Calculated properties

Rh2Cu [I4/mmm] | PBEsol+DMFT | largest long-lived d-shell local moment in the paramagnetic state: 0.186 μB | largest unscreened (instantaneous) d-shell local moment: 1.286 μB | ratio of the quasiparticle effective mass to the band mass: 1.230
Zr2TiN3 [Immm] | PBEsol+DMFT | largest long-lived d-shell local moment in the paramagnetic state: 0.126 μB | largest unscreened (instantaneous) d-shell local moment: 1.437 μB | ratio of the quasiparticle effective mass to the band mass: 1.135
tetragonal AlSiTi₂ [P4/mmm, #123] | PBEsol+DMFT | largest long-lived d-shell local moment in the paramagnetic state: 0.156 μB | largest unscreened (instantaneous) d-shell local moment: 1.636 μB | ratio of the quasiparticle effective mass to the band mass: 1.194
tetragonal Hf₂Mg₃Ru [P4/mmm, #123] | PBEsol+DMFT | largest long-lived d-shell local moment in the paramagnetic state: 0.084 μB | largest unscreened (instantaneous) d-shell local moment: 1.467 μB | ratio of the quasiparticle effective mass to the band mass: 1.022
orthorhombic NbTi₃ [Cmcm, #63] | PBEsol+DMFT | largest long-lived d-shell local moment in the paramagnetic state: 0.206 μB | largest unscreened (instantaneous) d-shell local moment: 1.773 μB | ratio of the quasiparticle effective mass to the band mass: 1.198
rhombohedral Ir₄NiSi₂ [R-3m, #166], +4.5% biaxial strain in the (0001) plane | PBEsol+DMFT | largest long-lived d-shell local moment in the paramagnetic state: 0.254 μB | largest unscreened (instantaneous) d-shell local moment: 1.050 μB | ratio of the quasiparticle effective mass to the band mass: 1.293
TiSi2-type Al₂Ru | PBEsol+DMFT | largest long-lived d-shell local moment in the paramagnetic state: 0.016 μB | largest unscreened (instantaneous) d-shell local moment: 1.404 μB
orthorhombic aluminium orthovanadate [Cmcm, #63] | PBEsol+DMFT | largest long-lived d-shell local moment in the paramagnetic state: 0.000 μB | largest unscreened (instantaneous) d-shell local moment: 1.475 μB
TaV2N [C2/m] | PBEsol+DMFT | largest long-lived d-shell local moment in the paramagnetic state: 0.145 μB | largest unscreened (instantaneous) d-shell local moment: 1.803 μB | ratio of the quasiparticle effective mass to the band mass: 1.242
LaNi2As2 [I4/mmm], -1.5% biaxial strain in the (001) plane | PBEsol+DMFT | largest long-lived d-shell local moment in the paramagnetic state: 0.050 μB | largest unscreened (instantaneous) d-shell local moment: 0.981 μB | ratio of the quasiparticle effective mass to the band mass: 1.195
tetragonal GeInMn₂ [P4/mmm, #123] | PBEsol+DMFT | largest long-lived d-shell local moment in the paramagnetic state: 2.064 μB | largest unscreened (instantaneous) d-shell local moment: 2.692 μB
cubic MnNi₇ [Fm-3m, #225], -2.25% biaxial strain in the (001) plane | PBEsol+DMFT | largest long-lived d-shell local moment in the paramagnetic state: 3.518 μB | largest unscreened (instantaneous) d-shell local moment: 3.679 μB